First-principles data

* In2TeSe [Cm], 2D form, 4 layers: r2SCAN+D3(BJ) cleavage energy 0.4 J/m²
* Cr4Ru(100) surface [I4/m], 12.8 Å film: HSE06 calculated bandgap energy 0.0 eV
* Hf5C4N [C2/m]: HSE06 DOS within ~0.2 eV of EF 0.121 states/eV per atom
* stannite Cu2HgGeS4: HSE06 energy at which optical absorption first reaches 10 per micrometre 2.232 eV, 589 nm reflectivity 27.25 %, index of refraction n for 589 nm light 3.131, extinction coefficient at 589 nm 0.388, index of refraction n for 193 nm light 2.248, extinction coefficient at 193 nm 1.498
* ScHf2ZrN4 [P2/m], neutral Zr vacancy defect, 32-atom cell: PBEsol DOS within ~0.4 eV of EF 0.229 states/eV per atom
* HfZrBi(110) surface [I4mm], 10.6 Å film: r2SCAN+SOC vacuum work function 3.8 eV
* Zn2Cu3NiSe8 [Imm2]: r2SCAN formation energy per atom -0.2 eV/atom
* Ga2AlN3 [Cc], neutral Ga vacancy defect (site 1 of 2), 36-atom cell: r2SCAN+D4 net spin magnetisation per cell 3 μB, maximum local spin moment 0.569 μB
* In6P2As3Sb [P1], neutral In vacancy defect (site 6 of 6), 24-atom cell: r2SCAN average outward displacement of the defect's nearest neighbors -0.210 angstrom, maximum change in position of a host atom 0.323 angstrom
* VCr2(001) surface [I4/mmm], 17.2 Å film: PBEsol average nearest-neighbour interatomic distance 2.450 angstrom, height difference between the highest and lowest nuclei in the film 15.69 angstrom, min. internuclear distance 2.440 angstrom
* HgZnSeTe(100) surface [Pmn21], 4.3 Å film: r2SCAN electron affinity (EA) 3.6 eV
* AlB2-type MgB2 [P6/mmm], B-site P, 1 in 48: HSE06 (remark: doubtful: it includes the strain energy of another functional's geometry) ΔE_sub -0.7 eV
* Ag4Al3 [R3]: PET-MAD-S 1.6 (machine-learned potential) elastic stiffness constant C44 23.84 GPa, νH 0.384, polycrystalline longitudinal sound velocity 4.023 km/s, transverse sound velocity vt of the polycrystalline aggregate 1.747 km/s, elastic-constant Debye temperature TD 230.8 K
* V6RhPd [Pm-3], neutral Rh vacancy, 32-atom cell: PBEsol DOS within ~0.4 eV of EF 1.222 states/eV per atom
* HfTa2Nb2 [R-3m], neutral Nb vacancy defect, 35-atom cell, from the pure elements: PET-OMat-S (machine-learned potential) formation energy 1.7 eV
* Ti6CuZn [P4/mmm]: r2SCAN a-axis length 3.976 angstrom, lattice parameter c 7.973 angstrom
* Al4TiGeO10 [Amm2], Al-site Si (site 2 of 2), 8.33% Si: DD-RSH-CAM (remark: doubtful) calculated widest DOS gap near the Fermi level EF 3.751 eV
* RuPt14Pd [P4/mmm], neutral Pt vacancy defect (site 2 of 5), 32-atom cell: GAM DOS within ~0.4 eV of EF 1.576 states/eV per atom
* H-phase Ti2AlN: r2SCAN formation energy per atom -1.3 eV/atom
* LuCuIn [P-62m]: MACE-MPA-0 (machine-learned potential) (remark: doubtful: the cell is unstable against strain in DFT) Voigt–Reuss–Hill shear modulus 34.85 GPa, modulus of elasticity (Hill average) 91.35 GPa, elastic stiffness constant C11 130.8 GPa, elastic stiffness constant C12 40.85 GPa, elastic stiffness constant C13 73.38 GPa, elastic stiffness constant C33 89.08 GPa
* SrZn2P2(100) surface [I4/mmm], 11.7 Å film: HSE06 average nearest-neighbour interatomic distance 2.518 angstrom, height difference between the highest and lowest nuclei in the film 10.32 angstrom, min. internuclear distance 2.304 angstrom
* ZrNiSi(100) surface [I4/mmm], 11.1 Å film: r2SCAN DOS within ~0.2 eV of EF 0.705 states/eV per atom
* CaMgPt2Al [I-4m2], (100) surface, 10.2 Å film: r2SCAN average nearest-neighbour interatomic distance 2.622 angstrom, height difference between the highest and lowest nuclei in the film 8.489 angstrom, min. internuclear distance 2.448 angstrom
* VCr2Co5 [I4/mmm]: PBEsol DOS within ~0.4 eV of EF 1.301 states/eV per atom